{"formula": "a-Al₂O₃ functionalized with OH at 7.2 groups/nm²", "case": "surface Al atom (bonded to 4 O; 2.9 Å below the adsorbate-free surface's top heavy atom) beside reacted CF2 (turned into CH2F2O (with H2O from the slab, with no bond to the surface)), surface coverage 0.90 nm⁻²", "xc": "HSE06 ΔSCF on r²SCAN+rVV10 geometries", "remark": "its lab check passed, but had no case like this; one small patch, and a learned potential made the glass; the surface is metastable, as it has a lower form; other products may be lower", "Al 2p3/2 binding energy shift relative to the substrate peak [eV]": 0.35}
{"formula": "pristine RuAl(110)", "case": "surface Al atom (bonded to 6 Ru and 3 Al, and to 2 C and Cr of the adsorbate; 0.1 Å below the adsorbate-free surface's top heavy atom) beside reacted Cr(CO)6 (split into C5CrO5 (on Al and Ru) and CO (on Al and Ru)), surface coverage 1.00 nm⁻²", "xc": "r²SCAN ΔSCF on r²SCAN+rVV10 geometries", "remark": "its lab check passed, but had no case like this; other products may be lower", "Al 2p3/2 binding energy shift relative to the substrate peak [eV]": 0.68, "initial-state Al 2p3/2 chemical shift referenced to the substrate signal [eV]": 0.69, "relaxation contribution to the Al 2p3/2 chemical shift with respect to the substrate peak [eV]": -0.01}
{"formula": "(101)-oriented α-cristobalite SiO₂ with a single-silanol surface concentration of 4.9 × 10¹⁴ cm⁻²", "case": "Al atom (in C2H6AlO3; bonded to 2 C, and to 2 O of the surface) of the adsorbed product of the step O-AlMe2* + O3 → O-AlMe(CH2-OOOH)* (earlier: AlMe3 monomer binds at O-H and loses Me as CH4), surface coverage 0.61 nm⁻²", "xc": "PBEsol ΔSCF on r²SCAN+rVV10 geometries", "remark": "not checked against measurements; the product may have lower forms", "Al 2p3/2 CLS (ref. Al bonded to 3 C in TMAl gas) [eV]": 0.01}
{"formula": "bare AlN(10-10)", "case": "surface Al atom (bonded to 3 N, and to C of the adsorbate; 0.1 Å below the adsorbate-free surface's top heavy atom) beside reacted SiMe3Cl (split into C3H9Si (on Al and N) and Cl (on Al)), coverage 1.08 per nm²", "xc": "r²SCAN ΔSCF on r²SCAN+rVV10 geometries", "remark": "its lab check passed, but had no case like this; other products may be lower", "Al 2p3/2 binding energy shift relative to the substrate peak [eV]": 0.64, "initial-state Al 2p3/2 chemical shift referenced to the substrate signal [eV]": 0.47, "relaxation contribution to the Al 2p3/2 chemical shift with respect to the substrate peak [eV]": 0.17}
{"formula": "pristine NiAl(110)", "case": "surface Al atom (bonded to 6 Ni and 4 Al, and to O of the adsorbate; 0.1 Å above the adsorbate-free surface's top heavy atom; one of 2 alike) beside intact adsorbed W(CO)6, surface coverage 1.08 nm⁻²", "xc": "r²SCAN ΔSCF on r²SCAN+rVV10 geometries", "remark": "its lab check passed, but had no case like this; at best metastable, as a reacted form is lower", "Al 2p3/2 binding energy shift relative to the substrate peak [eV]": 0.58, "initial-state Al 2p3/2 chemical shift referenced to the substrate signal [eV]": 0.61, "relaxation contribution to the Al 2p3/2 chemical shift with respect to the substrate peak [eV]": -0.03}